compound  system  theory  remark  ¹⁷O quadrupolar coupling constant C_Q [MHz]
amorphous In-Ga-Zn oxide (In:Ga:Zn = 3:2:1)  O atom (bonded to 2 In and 1 Ga at 1.90 to 2.15 Å), defect-free, quenched sample 3  LAK on r2SCAN geometries  such values missed their lab check; a learned potential made the glass  3.35